Simulation summary

## hydroxylated ($\bar{1}$11) surface of monoclinic HfO$_2$ with 2.3 terminal and 2.3 bridging OH groups per nm², surface Hf atom (bonded to 6 O, and to F of the adsorbate; 1.6 Å below the adsorbate-free surface's top heavy atom; one of 2 alike) beside intact adsorbed SiF4, areal coverage of 0.76 per square nanometer
HSE06 ΔSCF on r²SCAN+rVV10 geometries results
remark: its lab check passed, but had no case like this; less sure for a transition metal in a compound
Hf 4f7/2 CLS relative to the substrate component: 0.35 eV